Simulation summary

F_O in amorphous Ga-Zn oxide (Ga:Zn = 2:1), at an O site with original bond lengths of 1.84 and 1.88 Å (Ga–O) and 1.96 Å (Zn–O) | HSE06 (relaxed in HSE06) (remark: a learned potential made the glass; not checked against measurements; one site in one model; one of its charges may have a lower form; includes a lasting rearrangement of the glass) | transition level below conduction band (+1/-1): -0.43 eV
fluorite calcium difluoride, O_F–O_F complex, lowest-energy configuration for each charge state | DD-r2SCAN (remark: not checked against measurements) | transition level above valence band (+2/+1): 4.48 eV | pressure coefficient of the transition level's height above the valence band (+2/+1): -50 meV/GPa | pressure coefficient of the transition level's depth below the conduction band (+2/+1): 121 meV/GPa
Ge(111) covered by 1 ML H (one per top Ge atom), etch step Br2(g) → Br (on a further Ge and a further Ge) + Br (on a further H), with the surface's Ge-Ge and Ge-H parted, which frees HBr (the first reaction of Br2 near the Ge-Ge back bond of (*Ge)GeBr3; once the site has reacted with 2 HBr), cell area 1.25 nm² | RPBE//r2SCAN+rVV10 (remark: not checked against measurements) | adsorption energy before reaction (negative if bound): 0.11 eV | reaction energy (from the separated reactants to the product): 0.83 eV
hexagonal rhenium (P63/mmc), free-standing 0.48 nm thick (10-10) film, 4 atomic layers thick, both Re surface layers 0.80 Å above the subsurface layer as cut, current in the [1-210] direction at 300 K | PBEsol on rescaled r2SCAN geometries (remark: not checked against measurements) | ballistic conductance per width (Fermi level shifted by -0.2 eV): 9.46 G₀/nm | ballistic conductance per width (Fermi level shifted by -0.1 eV): 9.66 G₀/nm | ballistic conductance per width (Fermi level shifted by +0.1 eV): 9.32 G₀/nm | ballistic conductance per width (Fermi level shifted by +0.2 eV): 9.00 G₀/nm
indium monophosphide (F-43m), ordered alloy with Si on 1 of 8 In sites, electrically neutral F-43m cell of In7SiP8, shear loading along [11-2] on (111), fully relaxed apart from the imposed shear | r2SCAN | distance between the In-P neighbours that the load stretches most (at 37.1% shear strain): 2.768 Å | distance between the In-P neighbours that the load stretches most (at 38.5% shear strain): 2.791 Å | distance between the In-P neighbours that the load stretches most (at 39.4% shear strain): 2.810 Å
w-Al0.67Sc0.33N(0001) capacitor (Mo(110) electrodes, shorted, V = 0), 8 cation planes thick, ordered alloy with zigzag chains of the rarer cation, bcc Mo strained to fit the film, single domain, with Ti in place of the metal of the electrode's first plane at its top interface, polarized toward the top interface | RPBE on r2SCAN+rVV10 geometries (remark: not checked against measurements; an interface reacted) | out-of-plane electric field in the film (negative if it opposes the polarization): -1.0 MV/cm
clean Si(001)-2×1, band of the wag of GeH2 bonded to two Ge (one mode per cell) at the reacting site after the step Ge2H6(g) → Ge2H5* + H* (at the two atoms of one dimer (bare Ge and bare Ge)), 2.4 nm² cell | PBEsol (remark: not checked against measurements; the product may have lower forms; rough, from few k-points) | infrared intensity (per cell, summed over both in-plane directions): 490 km/mol
bare AlN(10-10) surface, ordered monolayer of the phosphonic acid C6H7O3P (R-PO(OH)2 → RPO3H* + H*, R = phenyl, H* on a surface anion) | BEEF-vdW on rev-vdW-DF2 geometries (remark: this kind of calculation missed its lab check; at one density or more, protons moved, so the layer isn't quite the equation's product; at one density or more, the molecules pull a cation off the surface, and may etch it) | packing density with the lowest energy per molecule (out of 2.59, 3.24 and 4.32): 3.24 molecules/nm²
alpha-quartz silicon(IV) oxide, Li_i–Al_Si complex, charge -1, spin 1/2, about C1 symmetry, nucleus: Si with 4 O at 1.65 to 1.73 Å, with the most spin | PBEsol on HSE06 geometries (remark: this charge is never the stable one; the isotropic part lacks core polarization) | isotropic ²⁹Si hyperfine coupling a: -379 MHz | axial ²⁹Si hyperfine coupling b (A∥ = a + 2b): -20.6 MHz
Sn-substituted GaSb (F-43m, 1.56% Sn occupancy on the Ga site, 2.7×10²⁰ cm⁻³), regular array of uncharged dopant atoms, r2SCAN+rVV10-optimized cell of the undoped host, spin-orbit effects omitted | r2SCAN (remark: not checked against measurements; the sampled k-points may miss some valleys) | Fermi level above the conduction band edge: 0.424 eV
hydroxylated monoclinic ZrO2(001), with 7.5 bridging OH per nm², after replacing 1.9 OH per nm² by F, reaction OH(surface) + 1/2 F2(g) → F(surface) + 1/2 O2(g) + 1/2 H2(g), cell area 1.07 nm² | HSE06//r2SCAN+rVV10 (remark: not checked against measurements) | mean reaction energy (from zero up to this coverage): -0.80 eV
Be-substituted SiGe (F-43m, 3.12% Be occupancy on the Si site, 7.3×10²⁰ cm⁻³), chemically ordered alloy, periodic neutral impurities, r2SCAN lattice of the undoped host, spin-orbit coupling neglected | r2SCAN (remark: not checked against measurements) | shift of the valence band edge on doping (aligned at the host's cores): 0.175 eV | spectral weight kept by the valence band edge: 95 % | share of the valence band edge on Be: 2.8 % | shift of the conduction band edge on doping (aligned at the host's cores): 0.094 eV | spectral weight kept by the conduction band edge: 99 % | share of the conduction band edge on Be: 0.4 %